AlCo2SbTa2 (No. 122) was studied in r²SCAN, where its d_NN(Ta–Co) equals 2.46 Å, its d_NN(Co–Al) equals 2.51 Å and its d_NN(Co–Sb) equals 2.53 Å.
Al2Pd8Ti (No. 12) was studied in r²SCAN, where its d_NN(Pd–Al) equals 2.49 Å and its d_NN(Ti–Pd) equals 2.58 Å.
Cl6EuLiTl2 (No. 14) was studied in r2SCAN+rVV10, where its d_NN(Li–Cl) equals 2.54 Å, its d_NN(Eu–Cl) equals 2.68 Å and its d_NN(Tl–Cl) equals 3.17 Å.
Within r2SCAN+rVV10, In2S3TeZn (No. 1) is found to have a d_NN(Zn–S) of 2.34 Å, a d_NN(In–S) of 2.48 Å and a d_NN(Zn–Te) of 2.64 Å.
Within r²SCAN, Cu4PtZr (No. 216) is found to have a nearest-neighbour Cu–Cu distance of 2.41 Å, a d_NN(Pt–Cu) of 2.84 Å and a d_NN(Zr–Cu) of 2.84 Å.
Ga4Rh2RuY (No. 166) was studied in r²SCAN, where its d_NN(Rh–Ga) equals 2.51 Å, its d_NN(Ru–Ga) equals 2.53 Å and its d_NN(Y–Ga) equals 2.98 Å.
Within r²SCAN, Co4Si4Y3 (No. 71) is found to have a d_NN(Co–Si) of 2.27 Å, a d_NN(Y–Co) of 2.99 Å and a d_NN(Y–Si) of 2.99 Å.
AtCdSb (No. 11) was studied in r2SCAN+rVV10, where its d_NN(Cd–Sb) equals 2.77 Å and its d_NN(Cd–At) equals 2.92 Å.
O3Rb3Ru (No. 63) was studied in r²SCAN, where its d_NN(Ru–O) equals 1.81 Å and its d_NN(Rb–O) equals 2.80 Å.
Within r2SCAN+rVV10, Br4NaPa (No. 12) is found to have a d_NN(Pa–Br) of 2.85 Å and a d_NN(Na–Br) of 2.89 Å.
Within r2SCAN+rVV10, GaPSSe3 (No. 1) is found to have a d_NN(P–S) of 2.05 Å, a d_NN(P–Se) of 2.21 Å and a d_NN(Ga–S) of 2.31 Å.
Within r²SCAN, GeLa12Ni6 (No. 204) is found to have a nearest-neighbour Ni–Ni distance of 2.57 Å, a d_NN(La–Ni) of 2.76 Å and a d_NN(La–Ge) of 3.63 Å.